Computed values

| Formula | Space group | System | Functional | Remark | Result |
|---|---|---|---|---|---|
| 2H-MoS2 | P63/mmc | Bi on Mo's site, in the growth that favours it most, with chemical potentials relative to the elements of -1.13 eV for Bi and -2.97 eV for Mo | r2SCAN+rVV10 with HSE06 band edges | not converged with the cell's size; not checked against measurements | defect formation energy ΔHD,q (q = +1, EF = EV) 4.95 eV |
| amorphous Ga-Zn oxide (Ga:Zn = 1:2) | - | Zn atom (neighbours O at 1.88, 1.95, 2.03 and 2.07 Å; H at 1.92 Å; nearest metal Zn at 2.81 Å; 1.92 Å from the defect) at interstitial H (charge 0; as H on metal; nearest metals Zn at 1.7 Å, Zn at 1.9 Å, Zn at 2.9 Å, Zn at 3.0 Å and Ga at 3.1 Å) | LAK on r2SCAN geometries | a learned potential made the glass; this form is never the stable one in HSE06 | site-projected s spin magnetisation (PAW sphere) -0.008 electrons; on-site p spin magnetisation within the PAW radius -0.001 electrons; l = 2 spin population in the atom's PAW augmentation sphere 0.056 electrons |
| zinc-blende GeSi | - | C(Si) center | HSE06 hybrid DFT | - | only thermodynamically stable charge state 0.00 e |
| a-InGaZnO (In:Ga:Zn = 3:1:2) | - | In atom (with a share of the trapped electrons; neighbours O at 2.15, 2.20, 2.24, 2.25 and 2.27 Å; nearest metal In at 3.13 Å; 1.78 Å from the defect) at an O vacancy (charge 0; the missing O was bonded to 3 In; nearest metals In at 1.8 Å, In at 1.8 Å, In at 2.1 Å, Ga at 3.6 Å and Zn at 3.7 Å) | HSE06 ΔSCF on r2SCAN geometries | not checked against measurements; a learned potential made the glass | core-electron binding energy shift ΔCEBE of In 3d from the In mean in the defect-free film -0.10 eV |
| gas-phase ion-pair formation e⁻ + Mo(CO)4(SMe2) → Mo(CO)3(SMe2)⁻ + CO⁺ + e⁻ | - | - | ωB97M-V//ωB97X-D3(BJ) | not checked against measurements | thermochemical threshold at 0 K 14.90 eV |
| C in place of one Ti atom 0.6 Å below the Si/Ti-terminated C54-TiSi2(131) surface | - | axes a < b < c, C relaxes off the site | BEEF-vdW on rescaled rev-vdW-DF2 geometries | the same calculation in rev-vdW-DF2 missed its lab check on pure metals; metastable, as a structure with a displaced host atom lies lower | substitution energy of C for Ti (C referenced to gas-phase CH4 minus 2 H2, Ti to solid Ti) 4.86 eV; segregation energy relative to the equivalent site 4.6 Å below the surface (negative if this site is favored) -1.52 eV |
| SiOCH model surface of methylated a-SiO2 (2.8 Si-CH3/nm², 1.4 OH/nm²) | - | reaction O-[C3H9Si]* + Ru(EtCp)(NC4H4) → O-Ru(NC4H4)* + [C3H9Si]EtCp (Ru(EtCp)(NC4H4) = (ethylcyclopentadienyl)(pyrrolyl)ruthenium) at a full inhibitor layer of (dimethylamino)trimethylsilane (bound by SiMe3(NMe2) + H* → SiC3H9* + C2H7N; 0.7 per nm²), cell footprint 1.45 nm², gas pressure set to 10 Pa | transition-state theory on optB88-vdW//r2SCAN+rVV10 | not checked against measurements; a higher saddle may lie on the way; from a constrained structure, not a true saddle; one patch of a glass that a learned potential made; the slab may have a lower form; with estimated vibrations | common logarithm of the forward reaction rate coefficient (per second, from the adsorbed state) at 250 °C -30.7 |
| S-covered Al(110) at a coverage of 1.1 S atoms/nm², starting from the clean surface | - | 0.90 nm² supercell | r2SCAN+rVV10 | - | average Bader charge on added S atoms coordinated to 2 Al -1.51 e; mean length of the S-Al bonds formed by added S with Al coordination number 2 2.230 Å |
| pristine amorphous HfO2 surface | - | ligand transfer O* + COF2 → O-COF* + F*, which hands F to a top Hf atom (originally bonded to 5 O), 1.19 nm² supercell | r2SCAN+rVV10 | one patch of a glass that a learned potential made | F-Hf distance of the newly formed bond in the product 1.91 Å; C-O distance of the newly formed bond in the product 1.28 Å |
| 4H-SiC | P63mc | vanadium (V, which isn't a vacancy) on Si's site, on the quasi-cubic site of Si, net spin 0 μB at charge +1 and 1 μB at charge 0 | r2SCAN meta-GGA | such energies were too low in their lab check | vertical emission energy for radiative capture of an electron by the defect in charge state +1 1.31 eV; optical ionization energy (vertical) for electron detrapping from charge 0 1.94 eV; photon energy of vertical emission on hole capture at charge 0, if radiative 0.66 eV; vertical photoionization energy for hole emission from charge state +1 1.30 eV |
| amorphous In-Ga oxide (In:Ga = 1:1) | - | O atom (bonded to 2 In and 1 Ga at 1.83 to 2.21 Å), defect-free, quenched sample 3 | HSE06 on r2SCAN geometries | such values missed their lab check; a learned potential made the glass | ¹⁷O NMR quadrupolar coupling parameter C_Q 4.73 MHz |
| rutile TiO2 with 3 substitutional Sc_Ti and 1 interstitial Sc in 12 formula units | - | relaxed to zero stress, lowest-energy configuration sampled, SG P1 | HSE06 on r2SCAN+rVV10 geometries | not checked against measurements; the rutile cell can't hold a distortion that may lower it | calculated bandgap 3.96 eV |
| gas-phase reaction AsMe2Et → AsMe2 + Et | - | - | a collision-limit estimate on r2SCAN-D4//PBE0-D3(BJ) | not checked against measurements | maximum possible log10 k∞ at 200 °C, k∞ in s⁻¹ -6.4; maximum possible log10 k∞ at 300 °C, k∞ in s⁻¹ -1.9; maximum possible log10 k∞ at 400 °C, k∞ in s⁻¹ 1.3 |
| solid Ti(C11H23N2)2Cl2 (C11H23N2 has SMILES CCCCC(=NC(C)C)[N-]C(C)C) | - | molecular crystal, space group Pccn, 4 formula units per primitive cell | rev-vdW-DF2 | - | ρ_calc 1.224 g/cm³; min(a, b, c) 10.847 Å; second-largest lattice constant 15.547 Å; largest lattice constant 15.620 Å |
| interstitial B at the metastable form of the coincidence interface of tetragonal MoSi2(110) with O-terminated α-quartz SiO2(0001) | - | 1 solute per 1.59 nm², 9:7 surface unit cell match, twist angle 19°, SiO2 strain 4.4% and 4% | RPBE | the same calculation in r2SCAN missed its lab check; an idealized interface, with no sites tried inside the SiO2; the partner has distorted; the clean interface may be only metastable; the conductor would break within itself first; the fracture surfaces are metastable; the bare oxygen-rich face may have a lower form | Rice-Wang ΔW_sep per solute, solute retained on the cleaved MoSi2 surface (< 0 embrittling) -0.39 eV |
| a-Si3N4 with an areal density of 4.3 per nm² for NH2 and 4.3 per nm² for NH | - | isopropanol adsorbed, surface cell area 1.16 nm² | rev-vdW-DF2//r2SCAN+rVV10 | not checked against measurements; one patch of a glass that a learned potential made; the slab has a lower form | energy change on adsorption of the intact molecule (negative if bound) -0.84 eV |
| Al,Ta-codoped polar orthorhombic Hf0.5Zr0.5O2 (Pca2₁) with 3.12% Al and 3.12% Ta on the cation sites | - | fully relaxed, one Hf15Zr15AlTaO64 SQS, uniform switching through the tetragonal P4_2/nmc structure | DFT (PBEsol) | the same calculation in r2SCAN+rVV10 missed its lab check; real films switch at far lower fields | intrinsic Ec from the steepest slope of the path (forward) 13.1 MV/cm; ideal coercive field from the steepest point of the switching energy profile, backward 11.9 MV/cm |
| hexafluoroacetylacetone (enol) adsorbed on bare Cu(111) | - | coverage 1.14 × 10¹⁴ cm⁻², molecular state | r2SCAN+rVV10 | - | Bader charge on the adsorbate (net, positive for electron loss) -1.01 e; change in work function on adsorption (ΔΦ) 0.26 eV |
| subsurface interstitial B under the Al-terminated Al3Ta(110) surface | - | 1.4 B atoms/nm², most stable site up to 2.15 Å deep | rev-vdW-DF2 | - | frequency ν of the softest of the three localized B modes with the host held fixed 548 1/cm; middle of three vibrational eigenfrequencies with only the B atom free to move 609 1/cm; highest of three vibrational eigenfrequencies with only the B atom free to move 770 1/cm |
| dipolar dissociation (DD) channel e⁻ + ZnF(OH) → F⁻ + [Zn(OH)]⁺ + e⁻ (gas phase) | - | - | PBE0-D3(BJ)//ωB97X-D3(BJ) | not checked against measurements | thermochemical threshold at 0 K 10.59 eV |
| amorphous In-Ga-Zn oxide (In:Ga:Zn = 10:1:1) | - | O atom (bonded to 4 In; 2.99 Å from the defect) (the higher in coupling of 2 such) at interstitial H (charge -1; as H on metal; nearest metals In at 1.8 Å, In at 2.1 Å, Ga at 2.9 Å, In at 3.6 Å and In at 3.7 Å) | LAK on r2SCAN geometries | such values missed their lab check; a learned potential made the glass; usually not the lowest form at this charge | ¹⁷O NMR quadrupolar coupling parameter C_Q 1.56 MHz |
| Mo(110) surface with a 1/2 ML (2×1) oxygen overlayer in threefold sites | - | surface Mo atom (bonded to 2 O and 10 Mo, and to O of the adsorbate; 1.1 Å below the adsorbate-free surface's top heavy atom) beside intact adsorbed CO2, θ = 0.89 nm⁻² | PBEsol ΔSCF on r2SCAN+rVV10 geometries | - | Mo 3d5/2 core-electron binding energy (CEBE) from EF on a scale anchored to one measured line 228.40 eV; Mo 3d5/2 BE shift from the substrate signal 0.50 eV |
| gas-phase reaction HfCl4 + cyclo[NHSiH2NHSiH2] → Hf(cyclo[NSiH2NHSiH2])Cl3 + HCl | - | second reactant: a molecular model of a silazane ring of two Si; surface modeled: silicon nitride | PBE0-D3(BJ)//ωB97X-D3(BJ) | not checked against measurements; a structure keeps a stray imaginary mode | enthalpy change from reactants to products at 298 K 45.2 kJ/mol |
| a-InGaZnO (In:Ga:Zn = 1:1:4) | - | O atom (neighbours Ga at 1.82 Å (which has 4 O), Ga at 1.87 Å (4 O), Zn at 2.02 Å (5 O)), quenched structure 2 without defects, reorganized into a lower-energy form, spectrum broadened by 1 eV, energy scale aligned using the measured ZnO peak | LAK with a full core hole on r2SCAN geometries | not checked against measurements; a learned potential made the glass | X-ray absorption cross-section σ at O K-edge peak 1 of 3 1.05 Mb; maximum cross-section σ_max of O K-edge absorption peak 2 of 3 0.95 Mb; photoabsorption cross-section σ at the 3rd of 3 O K-edge peaks 0.42 Mb |
| monoclinic ZrO2 | P21/c | Cu migration by the interstitial mechanism, path: the lowest for long-range travel within one plane, charge +1 | DFT (PBEsol) | not checked against measurements | lowest principal value of the migration dipole tensor, P_saddle − ⟨P_ground⟩ with the ground state averaged over its orientations (positive when it dilates the lattice) -2.3 eV; middle eigenvalue of ΔP = P_saddle − ⟨P_ground state⟩, with ⟨ ⟩ the average over orientations (positive for lattice expansion) 12.5 eV; max. principal value of the migration dipole tensor, transition state minus orientational average of the ground state (> 0 for expansion) 16.0 eV |
| gas-phase reaction ScCl2I → ScCl2 + I | - | - | ωB97M(2)//PBE0-D3(BJ) | not checked against measurements | bond dissociation enthalpy (BDE) at 298 K 351.3 kJ/mol |
| w-AlN | - | Pt(Al) center | r2SCAN meta-GGA | - | closest platinum–nitrogen distance, charge state +2 1.99 Å; off-center displacement of Pt (charge state +2) 0.17 Å; closest platinum–nitrogen distance, charge state +1 2.04 Å; off-center displacement of Pt (charge state +1) 0.12 Å; closest platinum–nitrogen distance, charge state 0 2.11 Å; off-center displacement of Pt (charge state 0) 0.04 Å |
| interstitial hydrogen in amorphous indium gallium zinc oxide (In:Ga:Zn = 4:2:3) | - | N = 168 atoms, sample 3 | r2SCAN + transition-state theory | a learned potential made the glass; the activation energy is too high, to judge by measurements; corrected for the glass's own relaxation | log10 of the defect diffusivity in cm²/s, charge +1, 100 °C -18.1; log10 of the defect diffusivity in cm²/s, charge +1, 200 °C -14.5; log10 of the defect diffusivity in cm²/s, charge +1, 300 °C -12.1; log10 of the defect diffusivity in cm²/s, charge +1, 400 °C -10.4 |
| Ge | Fd-3m | [110] tensile deformation with full transverse and shear relaxation | DFT (PBEsol) | not checked against measurements | ε_eng at peak tensile stress 17.5 % |
| Ta | P4_2/mnm | Ru in solid solution | r2SCAN meta-GGA | this method missed its lab check | equilibrium Ea for interstitial diffusion, from the ground-state site 4.44 eV |
| Pca2₁ ZrO2 with 3.12% Sr on cation sites, compensated by vacancies on 1.56% of O sites | - | εxx = εyy = -2% referred to the polar phase's (111) plane, this phase's own lowest-energy orientation, one SQS realization, Zr31SrO63 | r2SCAN+rVV10 | not checked against measurements | shortest pseudocubic lattice parameter 5.030 Å; intermediate pseudo-cubic cell parameter 5.072 Å; longest pseudocubic axis 5.237 Å |
| Cu(hfac)2 adsorbed on Al-terminated θ-CuAl2(001) | - | hfac: hexafluoroacetylacetonate | r2SCAN+rVV10//rev-vdW-DF2 | the same calculation in rev-vdW-DF2 missed its lab check on binding energies | harmonic free energy of adsorption at 10 Pa and 200 °C -4.98 eV; harmonic free energy of adsorption at 10 Pa and 300 °C -4.66 eV; harmonic free energy of adsorption at 10 Pa and 400 °C -4.33 eV |